formula, space group, case, measured, functional, remark, result
(110) chalcopyrite MgGeP2 surface, -, 8.2 Å thick, -, SCAN, -, electron affinity 4.5 eV
MgGeO3, No. 12, -, -, DFT-PBEsol, doubtful, hole eff. mass (directional harmonic avg.) 7.468 m0
(110) ordered NaBr0.5Cl0.5 surface, No. 123, 8.7 Å thick, -, PBE+D3(BJ), -, electron affinity 1.9 eV
eta-carbide-type Zr4Pd2O, -, "V(O)⁰, periodic cell with 28 atoms", -, DFT-PBEsol, -, "avg. 1NN radial relaxation around the defect (+ outward, − inward) 0.037 Å; largest displacement of a host atom 0.131 Å"
(010) TaNb2C3 surface, No. 71, 4.4 Å thick, -, WC, doubtful: it includes the strain energy of another functional's geometry, surface energy per unit area 1.9 J m⁻²
B3 ZnO, -, -, "a = 4.463 Å (zinc blende); ZnO (zincite, P63mc): density = 5.68 g/cm³ (specific gravity)", DFT-PBEsol, -, cell parameter a 4.549 Å; mass density 5.744 g cm⁻³; mean nearest-neighbour distance 1.970 Å; mean nearest-neighbour (NN) distance of zinc for a coordination number of 4 1.970 Å
(11-20) InAl2N3 surface, No. 156, 9.8 Å thick, -, BLYP, -, valence band maximum below the vacuum level 5.0 eV
GaAlN2, Cm, "neutral Al interstitial, 36-atom cell, from the pure elements", -, DFT (LDA), doubtful: it includes the strain energy of another functional's geometry, ΔE_f 6.9 eV
SbAsF6, No. 6, -, -, HSE06@PBE, -, computed widest DOS gap near the Fermi level E_F 5.932 eV; computed gap between the highest occupied and lowest unoccupied levels 5.932 eV
AlBNP, No. 156, -, -, HSE06@PBE, -, computed bandgap 2.1 eV
(11-20) SrAgAs surface, No. 194, 4.4 Å thick, -, DFT (LDA), -, electron affinity 3.4 eV
(10-10) lonsdaleite Ge surface, -, 10.4 Å film with H-terminated surfaces, -, rSCAN, -, computed minimum direct band gap 0.963 eV